Computed values

| formula | space group | theory | result |
|---|---|---|---|
| S₇Si₃Te₃Tl₈ | P1 | r2SCAN+rVV10 | mass density 6.19 g/cc; energy relative to the most stable decomposition products 76 meV atom⁻¹; E_coh 3.47 eV per atom |
| Li3(SO4)I | P63mc | r2SCAN | formation energy per atom -1.84 eV per atom |
| F₂Li₁₁O₁₂Ta₃ | C2/m | r2SCAN+rVV10 | magnetic moment 0.00 μB per atom |
| CoDy₂Ga₈ | P4/mmm | r2SCAN | mass density 8.09 g/cc; energy relative to the most stable decomposition products 14 meV atom⁻¹; DOS(EF) 0.32 per eV per atom |
| HfI₆In₂ | P2₁/c | HSE06 | theoretical smallest direct band-gap energy Eg,dir 2.29 eV |
| CMoY | C2/m | r2SCAN | theoretical electronic band gap 0.00 eV |
| Au₂OZr₅ | I4/mmm | r2SCAN | magnetic moment 0.00 μB per atom |
| BaH₅KNa₂ | C2 | r2SCAN | mass density 2.29 g/cc; energy relative to the most stable decomposition products 35 meV atom⁻¹; E_coh 2.23 eV per atom |